Calculated properties

We ran ωB97M-V without VV10//ωB97X-D3(BJ) on gaseous Ru(NH2)(hfac)(CO)2 (name: amidodicarbonyl(hexafluoroacetylacetonato)ruthenium) (remark: not checked against measurements) and found that its mean static electronic polarizability is 22.5 Å³.

When an N atom (in a molecule with no bond to the surface; bonded to 2 C and Zr; one of 4 alike) of intact adsorbed Zr(NEtMe)4 on α-cristobalite SiO2(101) with 2.4 OSiMe3 and 2.4 OH per nm² (coverage 0.61 per nm²) is calculated with r2SCAN ΔSCF on r2SCAN+rVV10 geometries (remark: not checked against measurements; one of several forms of this termination), the core-level N 1s binding-energy shift (relative to N bonded to 2 C and Zr in gaseous Zr(NEtMe)4) is -0.79 eV, the initial-state part of the N 1s shift (relative to N bonded to 2 C and Zr in gaseous Zr(NEtMe)4) is -0.10 eV and the final-state (screening) part of the N 1s shift (relative to N bonded to 2 C and Zr in gaseous Zr(NEtMe)4) is -0.69 eV.

We ran PBE0-D3(BJ)//ωB97X-D3(BJ) on gaseous As(NH2)(NHtBu)2 (name: aminobis(tert-butylamino)arsine) (remark: not checked against measurements) and found that its vertical ionization energy is 7.31 eV and its adiabatic ionization energy is 7.10 eV.

We ran r2SCAN+rVV10 on the etch step (*Ge)GeF3 → *GeF + GeF2(g) (GeF2 leaving; once the site has reacted with 2 HF) on Ge(111) surface with each topmost Ge atom bonded to one H atom (1.25 nm² cell) (remark: may include the relief of strain in an etched pit) and found that its length of the new Ge-F bond in the product is 1.79 Å.

We ran optB88-vdW//rev-vdW-DF2 on the Al(CH3)2/CoAl(110) adsorption system (Al/Co-terminated, 6.6 CO/nm² preadsorbed) (0.91 nm² cell) (remark: the same calculation in rev-vdW-DF2 missed its lab check on clean surfaces) and found that its formation energy (against Al(s), CH4(g) and H2(g)) is -0.39 eV.

We ran DD-RSH-CAM on Ir on Ga's site in zinc-blende GaP [F-43m] (remark: spin-orbit coupling matters here, and is left out; less sure for a partly filled d or f shell) and found that its transition level above valence band (+1/0) is 0.60 eV, its transition level below conduction band (+1/0) is 1.71 eV, its transition level above valence band (0/-1) is 1.42 eV, its transition level below conduction band (0/-1) is 0.89 eV, its transition level above valence band (-1/-2) is 1.82 eV and its transition level below conduction band (-1/-2) is 0.49 eV.

We ran r2SCAN ΔSCF on an In atom (neighbours O at 2.14, 2.14, 2.15, 2.18 and 2.22 Å; nearest metal Ga at 3.03 Å; 2.02 Å from the defect) at an O vacancy (charge +2; the missing O was bonded to 3 In; nearest metals In at 2.0 Å, In at 2.3 Å, In at 2.4 Å, Ga at 3.1 Å and Ga at 3.4 Å) in amorphous In-Ga-Zn oxide (In:Ga:Zn = 3:2:1) (remark: not checked against measurements; a learned potential made the glass; without the cell's charged background, about 0.2 eV higher per unit of positive charge) and found that its core-level In 3d binding-energy shift (relative to its element's mean in the defect-free film) is 0.77 eV.

When Rh(C2H4)2(acac) adsorbed on Rh(111) precovered with 6.4 CH3 per nm² (1.57 nm² cell, acac: acetylacetonate) is calculated with optB88-vdW//rev-vdW-DF2 (remark: a rough estimate, and no saddle; the path's top lies elsewhere), the energy to press the molecule through the layer, relative to the gas is 0.34 eV.

When a Cl atom (in C2H6ClSi; bonded to Si, and to Si of the surface) of reacted SiMe3Cl (split into C2H6ClSi (on C and Si) and CH3 (on Si)) on bare 4H-polytype SiC(11-20) (coverage 0.93 per nm²) is calculated with r2SCAN ΔSCF on r2SCAN+rVV10 geometries (remark: its lab check passed, but had no case like this; other products may be lower), the core-level Cl 2p3/2 binding energy (from the vacuum level of the adsorbate-free surface, calibrated to one measured line) is 205.86 eV.

When the etch step Br2(g) → 2 Br (each on 1 Cu), with the surface's Cu-Cu formed, and Cu-Cu and Cu-Cu parted (Br2 breaking its Br-Br bond) on clean Cu2O(111) surface (1.24 nm² cell) is calculated with rev-vdW-DF2//r2SCAN+rVV10 (remark: not checked against measurements; the surface is metastable, as it has a lower form), the reaction energy (from the separated reactants to the product) is -3.44 eV.

When Te on O's site in monoclinic ZrO2 [P21/c] (charge +2, on the O site with 3 Zr at 2.05 to 2.16 Å, atom: Zr with 6 O at 2.03 to 2.29 Å and 1 Te at 2.63 Å, 2.5 Å from the defect) is calculated with r2SCAN ΔSCF (remark: such values missed their lab check, which had only other elements; less sure, as charge may have moved towards the hole), the core-level Zr 3d binding-energy shift (relative to the perfect crystal) is -0.28 eV and the final-state (screening) part of the Zr 3d shift (relative to the perfect crystal) is -0.38 eV.

We ran r²SCAN on a Zn atom (bonded to 4 O; 3.39 Å from the defect) at an O vacancy (charge +2; the missing O was bonded to 1 In and 2 Zn; nearest metals Zn at 2.0 Å, In at 2.1 Å, Zn at 2.4 Å, Zn at 3.4 Å and Zn at 3.4 Å) in amorphous InZnO_x (In/Zn = 1/1) (remark: not checked against measurements; a learned potential made the glass; includes a lasting rearrangement of the glass; without the cell's charged background, about 0.2 eV higher per unit of positive charge; with the core hole its sign may differ) and found that its initial-state Zn 1s binding-energy shift (relative to its element's mean in the defect-free film) is 0.04 eV and its initial-state Zn 1s binding-energy shift (relative to the same atom without the defect) is 0.23 eV.

We ran HSE06 on Ga_Al-Li_Al in aluminum nitride (AlN) (charge +1, spin 3/2, about Cs symmetry, nucleus: Ga with 4 N at 1.92 to 1.96 Å, part of the defect, 3.8 Å from the atom with the most spin) and found that its quadrupole coupling eQVzz/h of ⁶⁹Ga is 19.2 MHz, its field-gradient asymmetry η is 0.09, its net spin on the atom (in its Voronoi cell) is -0.001 electrons, its net s spin on the atom (in its PAW sphere) is -0.005 electrons, its net p spin on the atom (in its PAW sphere) is -0.004 electrons and its net d spin on the atom (in its PAW sphere) is 0.011 electrons.

When thermal ALD of NiSi on Ni/Si-terminated NiSi(010) (axes b < a < c) from Ni(iPr-amd)2, then SiH4 (doses: 10 Pa for 2 s then 100 Pa for 10 s, with 5 s purges, iPr-amd: N,N'-diisopropylacetamidinate) is calculated with a mean-field microkinetic model on r2SCAN+rVV10//rev-vdW-DF2 (worse than guessing on published processes) (remark: this model missed its lab check; growth from the precursor alone may be false; the precursor already loosens a ligand as it lands; the model has no sink for the precursor's carbon, so any that stays limits growth; saturation is unsure, as dense layers rebuild the surface; no growth of NiSi, with solid Si3N4 favoured; that may be false, as this functional puts deposition too far uphill), the net Ni growth per cycle (100 °C) is 0.00 atoms/nm², the net Si growth per cycle (100 °C) is 0.00 atoms/nm², the net Ni growth per cycle (300 °C) is 0.00 atoms/nm², the net Si growth per cycle (300 °C) is 0.00 atoms/nm², the net Ni growth per cycle (400 °C) is 0.00 atoms/nm² and the net Si growth per cycle (400 °C) is 0.00 atoms/nm².

When H-decorated B_C near the interface of SiO2 on 4H-SiC(11-20) (2.2 Å into the 4H-SiC from interface 1) is calculated with HISS (remark: one site in one model; a metastable level in HSE06; the same calculation in HSE06 missed its lab check), the transition level above valence band of 4H-SiC (+1/0) is 0.46 eV.

When the reaction N-WF3(NH2)2* + NH3 → N-WF2(NH2)3* + HF (co-reactant's ligand exchange; following N-H* + WF6 → N-WF5* + HF and then N-WF5* + NH3 → N-WF4(NH2)* + HF and then N-WF4(NH2)* + NH3 → N-WF3(NH2)2* + HF; the grafted W is bonded to one N of the surface; one surface proton has also moved) on β-Si3N4(0001) with 6.0 NH2 and 6.0 NH per nm² (1.50 nm² cell) is calculated with r2SCAN+rVV10, the highest occupied level of the slab (before the step, relative to vacuum) is -5.63 eV, the lowest unoccupied level of the slab (before the step, relative to vacuum) is -2.33 eV, the highest occupied level of the slab (after the step, with any gaseous product gone, relative to vacuum) is -5.70 eV and the lowest unoccupied level of the slab (after the step, with any gaseous product gone, relative to vacuum) is -2.29 eV.

When the formation of [Hg(NH2OH)2(H2O)3]²⁺ from [Hg(NH2OH)(H2O)5]²⁺ and NH2OH with release of 2 H2O in aqueous solution (ligand, in any protonation state: hydroxylamine) is calculated with LC-ωPBE-D3(BJ)/SMD//B3LYP-D4 with no outer waters (remark: the same calculation in ωB97M-V/SMD missed its lab check; the method's mean absolute error on like measurements is 10.4 log units), the log10 of the binding constant at 25 °C is 9.7.

When a Co_i center in gallium arsenide (GaAs) (charge +1, spin 1, about Td symmetry, nucleus: Co with 4 Ga at 2.57 Å and 6 As at 2.83 Å, part of the defect and with the most spin) is calculated with DD-PBE0 on HSE06 geometries, the net spin on the atom (in its Voronoi cell) is 1.785 electrons.

We ran HSE06 on C_O-S_O in β-Ga2O3 (charge +1, spin 1/2, on the O site with 3 Ga at a mean 1.91 Å and the O site with 3 Ga at a mean 1.91 Å, about C1 symmetry, nucleus: Ga with 3 O at 1.82 to 1.88 Å and 1 C at 1.94 Å, 1.94 Å from the atom with the most spin) (remark: this charge is never the stable one; the isotropic part lacks core polarization) and found that its principal ⁶⁹Ga hyperfine value (smallest in size) is -32.7 MHz, its principal ⁶⁹Ga hyperfine value (middle in size) is -52.6 MHz and its principal ⁶⁹Ga hyperfine value (largest in size) is -55.2 MHz.

When interstitial Cl in amorphous In-Ga-Zn-O with an In:Ga:Zn atomic ratio of 1:2:1 (at a site where it rests at charge -1 as a chloride ion, with Cl bonded to Ga at 2.39 Å, Zn at 2.43 Å, Fermi level at the conduction band minimum, against ½Cl2) is calculated with HISS (remark: a learned potential made the glass; not checked against measurements; one site in one model; includes a lasting rearrangement of the glass), the formation energy (charge -1) is -1.33 eV.

We ran r²SCAN on a Zn atom (bonded to 4 O and 1 H; to 4 O without the defect; 1.79 Å from the defect) at an O vacancy with one H 2.4 Å away (charge -1; as H on metal; the missing O was bonded to 1 In and 3 Zn; the metals nearest to the vacant site are In at 1.7 Å, Zn at 1.8 Å, Zn at 2.0 Å, Zn at 2.3 Å and In at 3.3 Å) in amorphous InZnO_x (In/Zn = 1/3) (remark: not checked against measurements; a learned potential made the glass; it may ionize in a larger cell; metals trap two of the electrons, and in HSE06 such forms are almost never as stable as charge +1; without the cell's charged background, about 0.2 eV higher per unit of positive charge; with the core hole its sign may differ) and found that its initial-state Zn 1s binding-energy shift (relative to its element's mean in the defect-free film) is 0.31 eV and its initial-state Zn 1s binding-energy shift (relative to the same atom without the defect) is -0.43 eV.

We ran r²SCAN on oxygen vacancy near the SiO2/Si(001) interface (1.3 Å into the amorphous SiO2 from interface 1, total charge 0, reaction: Si-Si + HF → Si-F + H-Si) (remark: one path at one site in one model; only H's modes are counted; not checked against measurements) and found that its zero-point correction to the forward barrier (with hydrogen) is -0.135 eV, its zero-point correction to the forward barrier (with deuterium) is -0.095 eV, its zero-point correction to the reverse barrier (with hydrogen) is -0.109 eV, its zero-point correction to the reverse barrier (with deuterium) is -0.077 eV, its zero-point correction to the reaction energy (with hydrogen) is -0.026 eV and its zero-point correction to the reaction energy (with deuterium) is -0.018 eV.

When Ru [No. 225] (in biaxial tension in (110), equal strains in the plane, free along its normal) is calculated with r²SCAN, the strain normal to the plane (at 0.8% biaxial strain) is -0.4 % and the strain normal to the plane (at 2% biaxial strain) is -1.1 %.

We ran PBEsol on rescaled r2SCAN geometries on a free-standing 0.59 nm diameter [001] nanowire of ZrSi2 [Cmcm] (6 atoms per repeat, as Zr2Si4) and found that its density of states at the Fermi level is 1.10 states/(eV atom).

We ran HSE06//r2SCAN+rVV10 on the reaction H2S(g) → S(surface) + H2(g) on Si(100) slab with S surface coverage of 6.8 atoms per square nanometre, built from the bare p(2×2) surface with buckled dimers (1.18 nm² cell) (remark: r2SCAN+rVV10 missed its lab check on metals; a rebuilt layer, which a real surface needn't reach) and found that its mean reaction energy (from zero up to this coverage) is -1.40 eV.

We ran binary-encounter-Bethe (BEB) theory on G0W0 levels//ωB97X-D3(BJ) on gaseous W(CF3)F5 (name: pentafluoro(trifluoromethyl)tungsten) (remark: not checked against measurements) and found that its electron-impact ionization rate coefficient (Maxwellian electrons, kT = 2 eV) is 3.4e-17 m³/s, its electron-impact ionization rate coefficient (Maxwellian electrons, kT = 3 eV) is 5.7e-16 m³/s, its electron-impact ionization rate coefficient (Maxwellian electrons, kT = 5 eV) is 6.8e-15 m³/s and its electron-impact ionization rate coefficient (Maxwellian electrons, kT = 10 eV) is 5.7e-14 m³/s.

When an O atom (neighbours Zn at 1.95 Å (which has 4 O), Zn at 2.01 Å (5 O), Zn at 2.04 Å (4 O), Zn at 2.07 Å (4 O)) in amorphous In-Ga-Zn oxide (In:Ga:Zn = 5:1:6) (defect-free, quenched sample 5, 1 eV broadening, energy scale calibrated to ZnO's measured peak) is calculated with r2SCAN with half a core hole (remark: not checked against measurements; a learned potential made the glass), the peak cross-section of the O K-edge absorption (1st of 3 peaks) is 1.17 Mb, the peak cross-section of the O K-edge absorption (2nd of 3 peaks) is 1.20 Mb and the peak cross-section of the O K-edge absorption (3rd of 3 peaks) is 0.35 Mb.

We ran r2SCAN-D4/SMD//B3LYP-D4 with 12 explicit outer waters on the deprotonation of [Pt(C3H2O4)(H2O)2] to [Pt(C3H2O4)(OH)(H2O)]⁻ and H⁺ in aqueous solution (ligand, in any protonation state: malonate) (remark: the same calculation in ωB97M-V/SMD missed its lab check; the method's mean absolute error on like measurements is 2.6 log units) and found that its pKa at 25 °C is 5.5.

We ran r2SCAN+rVV10 with HSE06 band edges on an Er_Al center in ordered AlSb0.75As0.25 [No. 215] (an ordered alloy, with the pure elements as reservoirs) (remark: the guest's 4f shell is frozen; not checked against measurements) and found that its formation energy with Fermi level in mid gap is -0.31 eV and its most stable charge with Fermi level in mid gap is 0.00 e.

We ran r2SCAN on HSE06 geometries on In_Ga-Mg_Ga in gallium nitride (GaN) (charge 0, spin 1/2, about C1 symmetry, nucleus: Ga with 4 N at 1.91 to 1.96 Å, 1.91 Å from the atom with the most spin, the 2nd highest in isotropic coupling's size of 3 such) (remark: may not be the lowest state of this charge; the cell is far too small for this state; sensitive to the k-mesh) and found that its quadrupole coupling eQVzz/h of ⁶⁹Ga is -12.2 MHz and its net spin on the atom (in its Voronoi cell) is -0.001 electrons.

We ran rev-vdW-DF2 on the reaction AlH3(N(CH3)3)* → AlH3* + N(CH3)3* on Al/Sc-terminated Al3Sc(111) precovered with 3.4 N(CH3)2 per nm² (1.16 nm² cell) (remark: this method missed its lab check on clean surfaces' barriers; the layer rearranges into a higher form than its reference, and a lower one may exist; only an estimate, as no saddle converged) and found that its energy of the transition state relative to the gas-phase reactant is -0.06 eV and its energy of the transition state less that on the clean surface, both relative to the gas is 0.79 eV.

We ran r2SCAN+rVV10//rev-vdW-DF2 on the reaction HCHO* → CH2* + O* on Ir(111) precovered with 1.9 (MeCp) per nm² (1.61 nm² cell) (remark: the same calculation in rev-vdW-DF2 missed its lab check on clean surfaces' barriers; any barrier to entering the layer is left out) and found that its energy of the transition state relative to the gas-phase reactant is -0.20 eV.